{"formula": "RbTaP2O8", "sg": "No. 12", "case": "fluorine on the oxygen site (F_{O}) (site 2 of 3), 1-in-24 replacement", "xc": "r2SCAN", "length of lattice vector a [Å]": 8.708, "b-axis length [Å]": 5.299, "c lattice constant [Å]": 8.292, "mean dopant–nearest-neighbour distance [Å]": 1.559, "per-atom volume change ΔV/V0 [%]": 0.393}